r2SCAN meta-GGA run on HfAg2Se3 in C2/m, no. 12, at 3 GPa finished: cell volume per atom = 22 Å3/atom
GGA-PBEsol run on ZnAg2GeSe2Te2 in P1, no. 1 finished: cell volume per atom = 27 Å3/atom